Simulation summary

When a (001)-oriented film of CaBr$_2$ (calcium dibromide) (approximately 11 Å thick, with Sn on the outermost Ca sites) is calculated with PBE, the ionization potential is 6.2 eV.
When a two-dimensional crystal of InGaSe$_2$ in Pm (1 monolayer) is calculated with HSE06@PBE, the ionization potential is 6.3 eV.
We ran r²SCAN+D4 on a two-dimensional crystal of AlOCl (aluminum chloride oxide) in Pmmn (number of layers: 2) and found that its ionization potential is 8.2 eV.
When a two-dimensional crystal of β-gallium monoselenide in P6$_3$/mmc (number of layers: 3) is calculated with r²SCAN+D3(BJ), the ionization potential is 5.6 eV. Experimentally, GaSe (phase not stated) has an ionisation energy of 5.4 eV.
When a (111) slab of cubic dilithium sulfide (16.4 Å slab) is calculated with LDA, the ionization potential is 4.8 eV.
When a sheet of InS in P63/mmc (3 layers) is calculated with PBE+D3(BJ), the ionization potential is 6.0 eV.
We ran PBEsol on a (11-20) slab of B$_2$AsSb in R3m (8.9 Å slab) and found that its ionization potential is 4.9 eV.
When a (11-20) slab of In$_2$Ga$_3$As$_5$ in R3m (4.2 Å slab) is calculated with PBE, the ionization potential is 5.2 eV.
We ran PBEsol on a (110) slab of zinc blende gallium mononitride in F-43m (6.4 Å slab) and found that its ionization potential is 5.9 eV. Experiment gives GaN (P63mc) an ionisation energy of 7.5 eV (p-type; sum of electron affinity and band gap).
We ran PBE on a (11-20) slab of Y$_2$CH$_2$ in P-3m1 (3.6 Å slab) and found that its ionization potential is 2.6 eV.
We ran PBEsol on a (11-20) slab of MgZnO$_2$ in R3m (9.8 Å slab) and found that its ionization potential is 5.3 eV.
When a (001) slab of rock salt lead monoselenide (12.2 Å slab) is calculated with HSE06@PBE, the ionization potential is 4.6 eV.
We ran r2SCAN on the (110) surface of zinc-blende HgSe in F-43m (8.7 Å film) and found that its ionization potential is 5.5 eV. When HgSe (F-43m) is measured, the ionisation energy is 5.8 eV (photoelectric threshold).
We ran vdW-DF on a two-dimensional crystal of Hf$_2$TiS$_3$Se$_3$ in Cm (number of layers: 2) (remark: doubtful) and found that its ionization potential is 5.9 eV.
When a (001) slab of NaMgF$_3$ (sodium magnesium trifluoride) in Pnma (8.0 Å slab) is calculated with rev-vdW-DF2, the ionization potential is 8.1 eV.
When a two-dimensional crystal of Nb$_2$SeS$_3$Br$_4$ in Cm (number of layers: 2) is calculated with r²SCAN+rVV10, the ionization potential is 5.8 eV.
We ran PBE on a neutral Te vacancy (next to 1 Te and 2 Zr) in a sheet of ZrTe5 (36-atom cell) (remark: doubtful: the k-points may have missed a band edge, or a crossing of bands) and found that its ionization potential is 4.6 eV.
We ran LDA on the (100) surface of SiGeC2 in P-4m2 (7.9 Å film, hydrogen-capped) and found that its ionization potential is 4.9 eV.
When a (010) slab of SnSi$_3$ in Fmm2 (19.3 Å thick hydrogen-passivated film) is calculated with r2SCAN, the ionization potential is 4.4 eV.
We ran PBEsol on a two-dimensional crystal of MoSSe in P-3m1 (number of layers: 2) and found that its ionization potential is 5.7 eV.
When a two-dimensional crystal of WMoS$_2$Te$_2$ in Cm (1 monolayer) is calculated with PBE+D3(BJ) (remark: doubtful), the ionization potential is 4.4 eV.
We ran HSE06@PBE on the (110) surface of orthorhombic tridymite (SiO2) in C2221 (4.4 Å film) and found that its ionization potential is 9.8 eV. Measurements on SiO2 (amorphous) find an ionisation energy of 9.4 eV.
We ran vdW-DF2 on the (001) surface of In2O3 in C2/m (19.8 Å film) and found that its ionization potential is 6.7 eV. When In2O3 (Ia-3) is measured, the ionisation energy is 8.15 eV.
When a (010) slab of Al$_5$PAs$_3$Sb in Imm2 (4.1 Å slab) is calculated with PBEsol, the ionization potential is 5.0 eV.